## Zr4HfRu [P4/mmm]
GGA-PBEsol results
elastic stiffness constant C33: 147.3 GPa
elastic stiffness constant C44: 65.64 GPa
directionally averaged bare plasma frequency: 4.521 eV
Drude ħω_p (ab-plane component): 5.223 eV
Drude plasma energy ħω_p along the c axis: 2.600 eV
orientation-averaged ρλ product: 10.28 10⁻¹⁶ Ω m²

## otavite (CdCO3) [R-3c]
GGA-PBEsol results
elastic stiffness constant C33: 101.7 GPa
elastic stiffness constant C44: 34.95 GPa
ν_VRH: 0.347
polycrystalline P-wave velocity: 5.490 km s⁻¹
shear sound speed (polycrystalline): 2.658 km s⁻¹
Debye characteristic temperature from elastic data: 394.1 K

## tetragonal intermetallic TaPd₆Al [P4/mmm]
HSE results
elastic stiffness constant C33: 287.4 GPa
elastic stiffness constant C44: 112.3 GPa
ν_VRH: 0.293
polycrystalline P-wave velocity: 5.238 km s⁻¹
shear sound speed (polycrystalline): 2.837 km s⁻¹
Debye characteristic temperature from elastic data: 383.8 K

## tetragonal intermetallic Sc₃MoRu₂ [P4/mmm]
GGA-PBEsol results
elastic stiffness constant C33: 171.8 GPa
elastic stiffness constant C44: 51.82 GPa
ν_VRH: 0.356
polycrystalline P-wave velocity: 5.246 km s⁻¹
shear sound speed (polycrystalline): 2.480 km s⁻¹
Debye characteristic temperature from elastic data: 326.1 K

## Zr2Ge [P4/nmm]
vdW-DF2 results
elastic stiffness constant C33: 216.8 GPa
elastic stiffness constant C44: 50.03 GPa
ν_VRH: 0.299

## tetragonal BaGa₂Se₄ (barium gallium selenide) [I4/m]
GGA-PBEsol results
elastic stiffness constant C33: 54.42 GPa
elastic stiffness constant C44: 1.51 GPa
ν_VRH: 0.344

## tetragonal intermetallic CuCo₂Al₃ [P4/mmm]
HSE results
elastic stiffness constant C33: 205.2 GPa
elastic stiffness constant C44: 138.4 GPa
ν_VRH: 0.234
polycrystalline P-wave velocity: 7.060 km s⁻¹
shear sound speed (polycrystalline): 4.163 km s⁻¹
Debye characteristic temperature from elastic data: 603.5 K

## tetragonal intermetallic Ni₂Cu₂InSn [I4mm]
GGA-PBEsol results
elastic stiffness constant C33: 179.6 GPa
elastic stiffness constant C44: 49.29 GPa
ν_VRH: 0.369
polycrystalline P-wave velocity: 4.488 km s⁻¹
shear sound speed (polycrystalline): 2.044 km s⁻¹
Debye characteristic temperature from elastic data: 281.8 K

## Sn4Te5 [I4/m]
HSE results
elastic stiffness constant C33: 71.75 GPa
elastic stiffness constant C44: 7.67 GPa
ν_VRH: 0.348
polycrystalline P-wave velocity: 2.814 km s⁻¹
shear sound speed (polycrystalline): 1.358 km s⁻¹
Debye characteristic temperature from elastic data: 142.2 K

## tetragonal La₂Cu₂GeSi [P4mm]
GGA-PBEsol results
elastic stiffness constant C33: 107.5 GPa
elastic stiffness constant C44: 29.19 GPa
directionally averaged bare plasma frequency: 2.597 eV
Drude ħω_p (ab-plane component): 2.986 eV
Drude plasma energy ħω_p along the c axis: 1.549 eV
orientation-averaged ρλ product: 25.81 10⁻¹⁶ Ω m²

## rhombohedral InAl₄N₅ (indium aluminum nitride) [R3̄m]
GGA-PBEsol results
elastic stiffness constant C33: 585.3 GPa
elastic stiffness constant C44: 157.5 GPa
ν_VRH: 0.204
polycrystalline P-wave velocity: 9.504 km s⁻¹
shear sound speed (polycrystalline): 5.798 km s⁻¹
Debye characteristic temperature from elastic data: 912.2 K

## InAlPAs [P3m1]
r²SCAN results
elastic stiffness constant C33: 151.7 GPa
elastic stiffness constant C44: 30.84 GPa
ν_VRH: 0.275
Vickers hardness predicted by an empirical model: 5.759 GPa
polycrystalline P-wave velocity: 5.384 km s⁻¹
shear sound speed (polycrystalline): 2.999 km s⁻¹

## trigonal RbZnAlBr₆ (rubidium zinc aluminum bromide) [P312]
HSE results
elastic stiffness constant C33: 17.51 GPa
elastic stiffness constant C44: 5.34 GPa
ν_VRH: 0.309
polycrystalline P-wave velocity: 2.684 km s⁻¹
shear sound speed (polycrystalline): 1.411 km s⁻¹
Debye characteristic temperature from elastic data: 145.7 K

## tetragonal BeCdSi₂Bi₄ [I4̄]
GGA-PBEsol results
elastic stiffness constant C33: 65.92 GPa
elastic stiffness constant C44: 28.21 GPa
ν_VRH: 0.299
polycrystalline P-wave velocity: 3.252 km s⁻¹
shear sound speed (polycrystalline): 1.742 km s⁻¹
Debye characteristic temperature from elastic data: 186.8 K

## tetragonal MgSc₂ZrO (magnesium scandium zirconium oxide) [P4/mmm]
HSE results
elastic stiffness constant C33: 173.7 GPa
elastic stiffness constant C44: 67.31 GPa
ν_VRH: 0.252
polycrystalline P-wave velocity: 6.662 km s⁻¹
shear sound speed (polycrystalline): 3.834 km s⁻¹
Debye characteristic temperature from elastic data: 485.0 K

## Zr8Co2FeNi [P422]
GGA-PBEsol results
elastic stiffness constant C33: 144.5 GPa
elastic stiffness constant C44: 25.69 GPa
ν_VRH: 0.403
polycrystalline P-wave velocity: 4.548 km s⁻¹
shear sound speed (polycrystalline): 1.836 km s⁻¹
Debye characteristic temperature from elastic data: 237.4 K

## BaAuZn2Si [I4mm]
GGA-PBEsol results
elastic stiffness constant C33: 105.7 GPa
elastic stiffness constant C44: 43.41 GPa
directionally averaged bare plasma frequency: 5.196 eV
Drude ħω_p (ab-plane component): 5.011 eV
Drude plasma energy ħω_p along the c axis: 5.547 eV
orientation-averaged ρλ product: 14.31 10⁻¹⁶ Ω m²

## tetragonal intermetallic CaScTaPt₂ [I4̄m2]
GGA-PBEsol results
elastic stiffness constant C33: 165.3 GPa
elastic stiffness constant C44: 33.83 GPa
directionally averaged bare plasma frequency: 2.920 eV
Drude ħω_p (ab-plane component): 2.969 eV
Drude plasma energy ħω_p along the c axis: 2.818 eV
orientation-averaged ρλ product: 22.23 10⁻¹⁶ Ω m²

## hexagonal YTaN₂ (yttrium tantalum nitride) [P6₃/mmc]
GGA-PBEsol results
elastic stiffness constant C33: 521.2 GPa
elastic stiffness constant C44: 182.9 GPa
ν_VRH: 0.228
polycrystalline P-wave velocity: 6.902 km s⁻¹
shear sound speed (polycrystalline): 4.095 km s⁻¹
Debye characteristic temperature from elastic data: 592.7 K

## HfPbSe3Te [P3m1]
rVV10 results
elastic stiffness constant C33: 36.32 GPa
elastic stiffness constant C44: 4.16 GPa
ν_VRH: 0.340

## rhombohedral BiInS₃ (bismuth indium sulfide) [R3̄]
GGA-PBEsol results
elastic stiffness constant C33: 92.78 GPa
elastic stiffness constant C44: 23.53 GPa
maximum phonon frequency at Γ (simulation cell): 308.6 cm^-1
ν_VRH: 0.372
polycrystalline P-wave velocity: 4.155 km s⁻¹
shear sound speed (polycrystalline): 1.875 km s⁻¹

## HfTa2Nb3C6 [P4/mmm]
GGA-PBEsol results
elastic stiffness constant C33: 722.2 GPa
elastic stiffness constant C44: 182.2 GPa
ν_VRH: 0.219
polycrystalline P-wave velocity: 7.416 km s⁻¹
shear sound speed (polycrystalline): 4.448 km s⁻¹
Debye characteristic temperature from elastic data: 655.5 K

## trigonal ZrWSe₂Te₂ [P3m1]
optB88-vdW results
elastic stiffness constant C33: 37.69 GPa
elastic stiffness constant C44: 13.01 GPa
ν_VRH: 0.237

## tetragonal TiMoCN [I4̄m2]
GGA-PBEsol results
elastic stiffness constant C33: 688.9 GPa
elastic stiffness constant C44: 83.81 GPa
ν_VRH: 0.301
polycrystalline P-wave velocity: 8.529 km s⁻¹
shear sound speed (polycrystalline): 4.548 km s⁻¹
Debye characteristic temperature from elastic data: 708.1 K